First-principles data

With PBEsol on HSE06 geometries, we obtain for an O vacancy (charge +1; spin moment 1 μB; 3.0 Å into the amorphous Al2O3 from the interface at the Ga face (0001) of Al0.25Ga0.75N; nearest its centre are Al at 2.0 Å, Al at 2.2 Å and O at 2.2 Å) in a stack of Al2O3/Al0.25Ga0.75N(0001) stack (remark: atoms' shifts narrowly missed their lab check; one small model of the interface; the glass has partly ordered) an initial-state Al 2p binding energy shift due to the defect, for a single atom 2.0 Å from the defect centre of 0.52 eV, an initial-state Al 2p binding energy shift due to the defect, for a single atom 2.2 Å from the defect centre of 0.39 eV, an initial-state O 1s binding energy shift due to the defect, for a single atom 2.2 Å from the defect centre of 0.18 eV, an initial-state Al 2p binding energy shift due to the defect, for a single atom 2.3 Å from the defect centre of 0.42 eV, an initial-state Al 2p binding energy shift due to the defect, for a single atom 2.4 Å from the defect centre of 0.42 eV and a defect-induced O 1s core-level binding energy shift (initial-state approximation, mean of 3 atoms at 2.5 Å from the defect centre) of 0.76 eV.
Calculations on an O vacancy (charge 0; 4.3 Å into the amorphous Al2O3 from the interface; nearest its centre are Al at 1.5 Å, Al at 1.6 Å and Al at 1.8 Å) in a stack of Al2O3/Si(001) with PBEsol on HSE06 geometries (remark: atoms' shifts narrowly missed their lab check; one small model of the interface) yield an initial-state Al 2p binding energy shift due to the defect, for a single atom 1.5 Å from the defect centre of -0.02 eV, an initial-state Al 2p binding energy shift due to the defect, for a single atom 1.6 Å from the defect centre of 0.08 eV, an initial-state Al 2p binding energy shift due to the defect, for a single atom 1.8 Å from the defect centre of 0.27 eV, an initial-state contribution to the defect-induced O 1s binding-energy shift ΔEB, averaged over 2 atoms 2.5 Å from the defect center (algebraically lower of 2 distinct shifts at that distance) of 0.01 eV, a change in O 1s binding energy on introducing the defect (initial-state model, 2-atom average for the higher-valued of 2 kinds of site 2.5 Å from the defect centre) of 0.30 eV and a defect-induced O 1s core-level binding energy shift (initial-state approximation, mean of 2 atoms at 2.7 Å from the defect centre) of 0.03 eV.